Calculated properties

[r²SCAN+rVV10] H-covered In0.5Ga0.5P(001)-2×2, band of the P-H stretch of PH bonded to Ga, In and P (one mode per cell) at the reacting site before the step Zn(CH3)2(g) + H* → ZnCH3* + CH4(g) (at a surface P atom; with one H on each dimer), 1.3 nm² cell (remark: not checked against measurements): surface-normal component of the infrared intensity per cell = 1.8 km/mol
[DD-PBE0 on r²SCAN geometries] interstitial Ru in amorphous La2Hf2O7, εF = Eg/2, referenced to the VBM (remark: not checked against measurements; a learned potential made the glass): equilibrium charge state = 2 e
[DFT-HSE06] zincblende SZn, interstitial nitrogen (remark: a lower state may be missing; the host's gap may be too narrow; this method missed its lab check): (+1/0) level relative to the valence band maximum = 1.12 eV, (+1/0) level's depth below the conduction band minimum = 2.26 eV, (0/-1) level relative to the valence band maximum = 2.37 eV, (0/-1) level's depth below the conduction band minimum = 1.01 eV
[HSE06-D3(BJ)//r²SCAN+rVV10 with a CCSD(T) cluster correction] amorphous SiO2 with an areal fluorine density of 4.1 atoms/nm², etch step (*O)SiF3 + HF(g) + NH3(g) → *OH + NH3(g) + SiF4(g) (HF breaking the last Si-O back bond, with NH3 as the proton's relay; once the site has reacted with 2 HF), four-coordinate Si site, Si-F = 1.56/1.57/1.57 Å and Si-O = 1.60 Å in the initial state, 1.60 Å bond dissociates, 1.45 nm² periodic cell (remark: r2SCAN+rVV10 missed its lab check on barriers; a barrierless path may exist; a higher saddle may lie on the way; a proton is already shared or passed in the adsorbed state; one patch of a glass that a learned potential made; one site of one small amorphous model; the saddle covers only a later part of the step; the surface is metastable, as it has a lower form): Ea (from the adsorbed state) = 0.70 eV, ΔE_overall (maximum of later-state minus earlier-state energy, incl. desorption) = 1.21 eV